DFT results

| Crystal | Space group | Case | Functional | Remark | Result |
|---|---|---|---|---|---|
| intermetallic Fe13Ga3 | Amm2, no. 38 | external pressure of 10 GPa | r2SCAN meta-GGA | - | d_max from Fe to its first coordination shell 3.075 Å; volumetric strain -5.273 % |
| F3K2LiMoO3 | R3, no. 146 | - | PET-OMat-S (machine-learned potential) | without LO-TO splitting | highest optical phonon frequency at Γ 833 cm⁻¹ |